DFT results

- H-decorated Σ13 [-111](431) symmetrical tilt boundary in fcc copper, 1.02 solute atoms/nm²: RPBE (remark: the same calculation in r2SCAN missed its lab check) strongest-binding-site segregation energy, relative to the most stable site in bulk Cu (negative if bound) -0.16 eV